## chalcopyrite cadmium tin arsenide (110) surface, thickness t = 4.3 Å
DFT (PBE) results
CBM depth below vacuum: 4.25 eV
experiment: CdSnAs2 (I-42d): electron affinity = 4.9 eV

## 4H-gallium selenide, two-dimensional crystal, 1 monolayer
PBE+D3(BJ) results
hole effective mass (harmonic mean over directions): 3.019 m_0

## beta′-AgCd (110) surface, thickness t = 14.1 Å
PW91 results
vacuum work function: 4.14 eV

## NbW2CN2 (P3m1), Ti-on-Nb substitution, sublattice concentration 1/4
DFT (PBE) results
unit-cell parameter a: 2.920 Å
length of lattice vector c: 8.588 Å
average nearest-neighbor distance at the 6-coordinate dopant site: 2.258 Å
lattice volume change on a per-atom basis: -0.763 %

## rutile VO2 (P42/mnm), F substituting for O, 6.25% F
DFT (PBEsol) results
mean density of states in a window of roughly ±0.4 eV centred on E_F: 0.500 states/eV per atom
spin polarisation in the vicinity of the Fermi level: 71.48 %
M_tot per cell: 8.93 μB
maximum spin magnetic moment on a single atom: 0.930 μB

## Ni3S2 (R32)
r2SCAN+rVV10 results
mean density of states in a window of roughly ±0.2 eV centred on E_F: 0.386 states/eV per atom

## Ti3CoNi4Si4 (Pm), neutral Ni vacancy (site 3 of 4), 24-atom cell
DFT (PBEsol) results
average outward relaxation of the first-neighbor shell around the defect: -0.140 Å
maximum change in position of a host atom: 0.184 Å

## Hf2GeSiO8 (I-4m2)
PBE0@PBE results
calculated maximum bandgap in the neighbourhood of the Fermi energy: 7.592 eV
calculated occupied-unoccupied gap: 7.592 eV

## ZrTiAs2 (P-6m2), Si-on-As substitution (next to 6 Zr), sublattice concentration 1/16
PET-OMAD-S (machine-learned potential) results
substitution energy E_sub: 1.09 eV

## Al2GaSe2S, two-dimensional crystal
DFT (PBE) results
mean nearest-neighbour distance: 2.405 Å
out-of-plane distance between the outermost atoms: 5.022 Å
unit-cell parameter a: 3.725 Å
b lattice parameter: 19.37 Å
average distance between Ga and its 4 nearest neighbours: 2.491 Å
average distance between Al and its 4 nearest neighbours: 2.452 Å

## Ga4Sb3P (P-43m)
r2SCAN meta-GGA results
unit-cell parameter a: 5.962 Å

## WMoO4 (010) surface (Cmmm), thickness t = 3.5 Å
DFT (PBE) results
vacuum work function: 5.53 eV